We ran r2SCAN meta-GGA on GdAlO3 [Pm-3m] and found that its mean Bader basin volume (Gd) is 13.9 Å³, its mean Bader basin volume (Al) is 2.9 Å³ and its mean Bader basin volume (O) is 11.4 Å³. We ran r2SCAN meta-GGA on cubic intermetallic CePuAl4 [F-43m] and found that its mean Bader basin volume (Ce) is 21.9 Å³, its mean Bader basin volume (Pu) is 23.3 Å³ and its mean Bader basin volume (Al) is 19.3 Å³.